(1-ethyl-1,4-cyclohexadiene)(ethylbenzene)ruthenium adsorbed on amorphous SiO2 surface bearing 4.1 OH groups per nm² (1.45 nm² cell) was studied in r²SCAN+rVV10 (remark: one patch of a glass that a learned potential made; the reference surface relaxed to a lower form; the slab has a lower form), where its adsorption-induced change in cell dipole moment, positive with the positive end outward equals -0.19 e Å, its ZPE correction to E_ads equals 0.06 eV and its molar entropy of adsorption (harmonic) at 250 °C and 1 bar equals -208 J/(mol K).